CaSn$_{2}$ZnO$_{4}$ [I4mm, No. 107]
functional: HSE06@PBE
calculated band-gap energy: 2.4 eV

L12 Ni$_{3}$Fe [Pm-3m, No. 221]
functional: GGA-PBE
incompressibility: 197 GPa

SnPtS$_{4}$ [C2/m, No. 12]
functional: PBE+D3(BJ)
incompressibility: 42 GPa

MgCuO₂ [Amm2, no. 38]
functional: PET-OMat-S (machine-learned potential)
polycrystalline shear modulus in the Voigt-Reuss-Hill approximation: 54.05 GPa
Hill-averaged Young's modulus: 141.4 GPa
Γ-point frequency of the computational cell's topmost phonon branch: 548.8 cm^-1
Poisson's ratio ν$_{H}$ in the Hill approximation: 0.308
polycrystalline P-wave velocity: 6.611 km/s
shear sound speed (polycrystalline): 3.483 km/s

antimony (Sb) [Pm-3m, No. 221]
functional: GGA-PBE
remark: doubtful
D(E) averaged from about 0.2 eV below to about 0.2 eV above E$_{F}$: 0.517 states/eV per atom
energy relative to the R-3m phase: 64.84 meV atom⁻¹

ScLuO$_{3}$ [R-3c, No. 167]
functional: GGA-PBEsol
polycrystalline shear modulus in the Voigt-Reuss-Hill approximation: 49.18 GPa
Hill-averaged Young's modulus: 132.2 GPa
elastic stiffness c11: 263.0 GPa
elastic stiffness c12: 191.9 GPa
elastic stiffness c13: 77.43 GPa
elastic stiffness c33: 156.2 GPa

Cu$_{2}$MnSiTe$_{4}$ [I-42m, No. 121], 4 GPa
functional: GGA-PBEsol
V/N: 25 Å³ per atom

AgAu2Sn [F-43m]
functional: PET-MAD-S 1.6 (machine-learned potential)
wavenumber of the lowest-lying optical phonon at the Brillouin zone centre (negative if imaginary): 71.04 cm^-1